First-principles data

With r2SCANh, we obtain for CdSO4 (Cmcm) a net moment of 0.00 μB/atom.